We ran GGA-PBE on a neutral vacancy on the aluminum sublattice (site 2 of 2) in Al2BAs3 (space group P3m1) (supercell size: 24 atoms) (remark: doubtful: the moment doesn't fit the electron count, so bands are partly filled on this k-mesh) and found that its M_tot per cell is 0.833 μB and its highest spin moment of any atom is 0.197 μB.
When a neutral Si vacancy in Si2CN4 (space group Aea2) (28-atom cell) is calculated with GGA-PBE, the M_tot per cell is 4 μB and the highest spin moment of any atom is 0.300 μB.
We ran GGA-PBEsol on C substituting for N in layered hexagonal AlN (space group P63/mmc) (1 in 24) and found that its M_tot per cell is 0.924 μB and its highest spin moment of any atom is 0.227 μB.
When a neutral S vacancy (site 2 of 2) in NiPS3 (space group C2/m) (30-atom cell) is calculated with r²SCAN+rVV10, the M_tot per cell is 0.000 μB and the highest spin moment of any atom is 1.406 μB.
We ran GGA-PBEsol on gallium replacing lead (7-fold site) in SrCa2MgPb2 (space group Pmn2_1) (dopant: Ga, 25%) (remark: doubtful) and found that its M_tot per cell is 0.270 μB and its highest spin moment of any atom is 0.029 μB.
We ran GGA-PBE on a neutral gallium-on-arsenic antisite defect (site 2 of 3) in Ga2Al2PAs3 (space group P1) (supercell size: 32 atoms) (remark: doubtful: the moment doesn't fit the electron count, so bands are partly filled on this k-mesh) and found that its M_tot per cell is 1.302 μB and its highest spin moment of any atom is 0.182 μB.
When a neutral vacancy on the nitrogen sublattice (site 1 of 4) in SnGe2Si3N8 (space group C2) (supercell size: 28 atoms) is calculated with GGA-PBEsol (remark: doubtful), the M_tot per cell is 0.487 μB and the highest spin moment of any atom is 0.082 μB.
We ran WC on a neutral vacancy on the carbon sublattice in Ba2Li2CS (space group P-6m2) (supercell size: 24 atoms) (remark: doubtful: the moment doesn't fit the electron count, so bands are partly filled on this k-mesh) and found that its M_tot per cell is 1.417 μB and its highest spin moment of any atom is 0.039 μB.
When Na substituting for Ba in cubic BaCl2 (space group Fm-3m) (1 in 8) is calculated with GGA-PBEsol (remark: doubtful), the M_tot per cell is 0.325 μB and the highest spin moment of any atom is 0.014 μB.
When a neutral vacancy on the tantalum sublattice in ordered Ta0.5Nb0.5Co2 (space group F-43m) (supercell size: 24 atoms) is calculated with GGA-PBEsol (remark: doubtful), the M_tot per cell is 2.621 μB.
We ran r²SCAN on a neutral O vacancy (site 2 of 4) in K3Ta2NbO9 (space group P4/mmm) (30-atom cell) (remark: doubtful: the moment doesn't fit the electron count, so bands are partly filled on this k-mesh) and found that its M_tot per cell is 1.051 μB and its highest spin moment of any atom is 0.175 μB.
When a neutral vacancy on the phosphorus sublattice (next to 3 Al and 1 Ga) in Ga2AlP3 (space group P3m1) (supercell size: 24 atoms) is calculated with GGA-PBEsol (remark: doubtful: the moment doesn't fit the electron count, so bands are partly filled on this k-mesh), the M_tot per cell is 0.776 μB and the highest spin moment of any atom is 0.043 μB.
We ran GGA-PBE on a neutral vacancy on the potassium sublattice in KCl (muriate of potash) (space group Immm) (biaxial ε_∥ = -1% on (110), 32 atoms/cell) and found that its M_tot per cell is 0.903 μB and its highest spin moment of any atom is 0.124 μB.
When N substituting for O in wurtzite ZnO (space group P63mc) (12.5% N) is calculated with LDA (remark: doubtful: the moment doesn't fit the electron count, so bands are partly filled on this k-mesh), the M_tot per cell is 0.589 μB and the highest spin moment of any atom is 0.269 μB.
When a neutral vacancy on the tin sublattice (site 2 of 3) in HfSn3S8 (space group P1) (supercell size: 24 atoms) is calculated with PBE+D3(BJ) (remark: doubtful), the M_tot per cell is 0.103 μB and the highest spin moment of any atom is 0.022 μB.
When a neutral vacancy on the oxygen sublattice (site 2 of 10) in ordered Ta1.5Nb0.5O5 (space group Pm) (supercell size: 28 atoms) is calculated with LDA (remark: doubtful: the moment doesn't fit the electron count, so bands are partly filled on this k-mesh), the M_tot per cell is 0.551 μB and the highest spin moment of any atom is 0.163 μB.
We ran GGA-PBE on La substituting for Zr in Ba2ZrTiO6 (space group P4mm) (1 in 4) (remark: doubtful: the moment doesn't fit the electron count, so bands are partly filled on this k-mesh) and found that its M_tot per cell is 0.783 μB and its highest spin moment of any atom is 0.066 μB.
We ran r²SCAN+D3(BJ)-ATM on arsenic replacing selenium in β-indium(II) selenide (1/16 substitution) (remark: doubtful) and found that its M_tot per cell is 0.222 μB and its highest spin moment of any atom is 0.047 μB.
We ran GGA-PBE on a neutral vacancy on the platinum sublattice in antifluorite dipotassium hexachloroplatinate (supercell size: 36 atoms) and found that its M_tot per cell is 3.999 μB and its highest spin moment of any atom is 0.558 μB.
When chlorine replacing sulfur (next to 3 Hf) in Hf2ZrS2Se4 (space group P3m1) (dopant: Cl, 12.5%) is calculated with PBE+D3(BJ) (remark: doubtful), the M_tot per cell is 0.158 μB and the highest spin moment of any atom is 0.026 μB.
When iron replacing titanium in BaSrTi2O6 (BST 50/50) (space group Pm) (1/8 substitution) is calculated with GGA-PBEsol, the M_tot per cell is 2 μB and the highest spin moment of any atom is 1.516 μB.
When Br substituting for S (site 2 of 2) in α-NaS (space group P-62m) (16.7% Br) is calculated with GGA-PBE (remark: doubtful), the M_tot per cell is 0.200 μB and the highest spin moment of any atom is 0.080 μB.
When cadmium replacing indium (next to 1 In and 3 Se) in ordered InTe0.5Se0.5 (space group P6_3mc) (1/16 substitution) is calculated with r²SCAN+D3(BJ) (remark: doubtful: the moment doesn't fit the electron count, so bands are partly filled on this k-mesh), the M_tot per cell is 0.556 μB and the highest spin moment of any atom is 0.031 μB.
We ran GGA-PBE on a neutral vacancy on the zinc sublattice (site 2 of 4) in MgZn2O3 (space group Cm) (supercell size: 36 atoms) and found that its M_tot per cell is 1.999 μB and its highest spin moment of any atom is 0.248 μB.
When selenium replacing iodine (4-fold site) in RbPb2I5 (space group I4/mcm) (dopant: Se, 10%) is calculated with GGA-PBEsol, the M_tot per cell is 1 μB and the highest spin moment of any atom is 0.433 μB.
We ran PBE+D3 on Ga12SbTe8Se3 (space group P31m) (middle pair) and found that its M_tot per cell is 0.000 μB and its highest spin moment of any atom is 0.000 μB.
We ran revPBE+D3(BJ) on germanium replacing aluminum in ordered AlAs0.5P0.5 (space group P-4m2) (1/16 substitution) (remark: doubtful: the moment doesn't fit the electron count, so bands are partly filled on this k-mesh) and found that its M_tot per cell is 0.831 μB and its highest spin moment of any atom is 0.087 μB.
When silver replacing chromium in a sheet of CrSiTe3 (chromium silicon tritelluride) (1/6 substitution) is calculated with r²SCAN (remark: doubtful: the moment doesn't fit the electron count, so bands are partly filled on this k-mesh), the M_tot per cell is 14.5 μB and the highest spin moment of any atom is 3.334 μB.
When bromine replacing sulfur (site 3 of 3) in Hf3Zr2S3Se7 (space group P3m1) (1/9 substitution) is calculated with r²SCAN+rVV10 (remark: doubtful), the M_tot per cell is 0.453 μB and the highest spin moment of any atom is 0.061 μB.
We ran GGA-PBEsol on a neutral vacancy on the hafnium sublattice in a sheet of HfZrO3Te (supercell size: 24 atoms) (remark: doubtful) and found that its M_tot per cell is 0.445 μB and its highest spin moment of any atom is 0.153 μB.
We ran GGA-PBE on iron replacing aluminum (site 2 of 3) in In3Al3PAs5 (space group P3m1) (1/9 substitution) (remark: doubtful: the moment doesn't fit the electron count, so bands are partly filled on this k-mesh) and found that its M_tot per cell is 4.557 μB and its highest spin moment of any atom is 3.295 μB.
We ran GGA-PBE on Fe substituting for Mn in rhodochrosite (MnCO3) (space group R-3c) (1 in 8) and found that its M_tot per cell is 1 μB and its highest spin moment of any atom is 4.495 μB.